Simulation summary

According to DFT-PBEsol, ReNa2RbO4 [I-4] has a bulk modulus B0 of 40 GPa.
At the DFT-PBEsol level, TiZr3As4 [P3m1] shows a bulk modulus B0 of 129 GPa.